Calculated properties

r²SCAN+rVV10 run on trigonal Al3AsO6 (space group P-3, trigonal) finished: E_f = -2.84 eV per atom
r²SCAN+D4 run on S4O7Cl6 (space group C2) finished: mass density = 2.21 g/cm3, decomposition energy (negative if stable) = 102 meV/atom
hybrid DFT (HSE06) run on zinc-blende BePo finished: atomic volume = 24.9 Å³ per atom
r²SCAN+rVV10 run on rhombohedral HgZn3 (space group R-3m, rhombohedral) finished: E_f = 0.12 eV per atom
DFT (r2SCAN) run on CsAg2F7 (space group C2/c), no spin finished: mass density = 4.51 g/cm3, cohesive energy per atom = 2.89 eV per atom
r²SCAN+U run on rhombohedral CaNiCo3O8 (space group R-3m, rhombohedral) finished: mass density = 4.31 g/cm3, decomposition energy (negative if stable) = 62 meV/atom
r²SCAN+rVV10 run on triclinic Cs2AgBSe4 (space group P-1, triclinic) finished: E_f = -0.70 eV per atom
DFT (r2SCAN) run on tetragonal RbFeVO4 (space group I-4, tetragonal) finished: E_f = -2.19 eV per atom
PBEsol+DMFT at 600 K run on spinel MnTi2O4, double counting: following, kelvin: 600 finished: smaller of the magnetic-ion shares of the valence and conduction band edge states in DMFT, taken as 0 when no gap exists or a wide band sets it = 0.0 %
DFT (PBE) run on hexagonal YCuPb (space group P6_3mc, hexagonal) finished: net magnetization = 0.00 Bohr magnetons per atom
DFT (r2SCAN) run on monoclinic K3CuF5 (space group C2/c, monoclinic) finished: atomic volume = 16.2 Å³ per atom
r²SCAN+U run on FeVO3 (space group P-1) finished: mass density = 4.64 g/cm3, decomposition energy (negative if stable) = 37 meV/atom